- Y₃SiC in Cmcm: r²SCAN formation energy -0.61 eV per atom
- Ca3MgSnTe5 in P3m1: r2SCAN+rVV10 formation energy -1.39 eV per atom
- YHfSn in P4/nmm: r²SCAN formation energy -0.63 eV per atom
- HfSi5N8 in Pnma: HSE06 formation energy -1.24 eV per atom
- Ag₃BiRu₂(SO₄)₆ in C2: r2SCAN+U formation energy -1.29 eV per atom
- HfCu₆Ga₂Al₂Ge₂ in Immm: PBEsol formation energy -0.20 eV per atom
- Rh₁₁PdIn₂₀Ga₄Te₄ in Amm2: r²SCAN formation energy -0.44 eV per atom
- TiW8Si in Cmmm: r²SCAN formation energy 0.01 eV per atom
- Nb₂PbB₃ in Cmmm: r²SCAN formation energy -0.56 eV per atom
- Be₂SiCN₄ in Pc: HSE06 formation energy -0.81 eV per atom
- SrCa₄Ni₅B₅N₅ in P4/n: r2SCAN+rVV10 formation energy -0.97 eV per atom
- InAlS2 in C2/c: HSE06 formation energy -0.90 eV per atom